Computed values

ThIrGe2 (Cmcm), (1 3 1) surface; r²SCAN (remark: on (131), nearest to Ir and Th); DFT-r2SCAN energy of side-by-side CH4 dissociation products: 0.79 eV
EuCuP (P63/mmc), (0001) surface; r²SCAN; DFT-r2SCAN energy of side-by-side CH4 dissociation products: 0.63 eV; r2SCAN molecular adsorption energy of CH4: -0.19 eV
Ni6Si2B (P-62m), (11-21) surface; r²SCAN (remark: on the NiB side of (11−21), nearest to Ni); DFT-r2SCAN energy of side-by-side CH4 dissociation products: -0.37 eV
La3Pt4Cu4 (Immm), (121) surface; r²SCAN (remark: on (121), nearest to Cu and Pt); DFT-r2SCAN energy of side-by-side CH4 dissociation products: 0.24 eV
YPt (Cmcm), (010) surface; r²SCAN (remark: on (010), nearest to Pt and Y); DFT-r2SCAN energy of side-by-side CH4 dissociation products: -0.15 eV
TmCuGe (P63mc), (0001) surface; r²SCAN (remark: on the Tm side of (0001), nearest to Tm); DFT-r2SCAN energy of side-by-side CH4 dissociation products: -1.51 eV
Er3Cu4Si4 (Immm), (121) surface; r²SCAN (remark: on (121), nearest to Cu and Si); DFT-r2SCAN energy of side-by-side CH4 dissociation products: 0.11 eV
Ni2IrGa2 (Immm), (5 2 1) surface; r²SCAN (remark: on (521), next to Ni); DFT-r2SCAN energy of side-by-side CH4 dissociation products: -0.05 eV